reaction Ir(EtCp)(cod)* → Ir(cyclo[C(CHCH3)CHCHCHCH])(cod)* + H* on Ir(111) precovered with 3.7 NH per nm², 1.61 nm² cell, cod: 1,5-cyclooctadiene; optB88-vdW//rev-vdW-DF2 (remark: the same calculation in rev-vdW-DF2 missed its lab check on clean surfaces' barriers; the search may have missed a lower arrangement of the layer; any barrier to entering the layer is left out); transition-state energy referenced to the vapor-phase reactant: -0.17 eV